Simulation summary

Compound & Symmetry & Functional & Result \\
\hline
C6N16 & P63/m & HSE06 & theoretical least direct gap 3.74 eV; density 1.50 g/cm³; energy above competing phases 455 meV/atom \\
InNb8 & I4/mmm & r2SCAN & volume 18.5 Å³ per atom \\